Within HSE06 hybrid DFT, the neutral Va$_{\mathrm{P}}$ defect in hexagonal Sc$_{7}$P$_{3}$ (P6$_{3}$mc, hexagonal) (40-atom host supercell) is found to have a density of states within about 0.4 eV of the Fermi level of 0.652 states/eV per atom.